First-principles data

Calculations on Ni2ZnSnPb3 (Cm, monoclinic) with MACE-MPA-0 (machine-learned potential) yield a mixing energy relative to Ni2ZnSn4 and Ni2ZnPb4 in the R-3m structure of 5.128 meV/atom.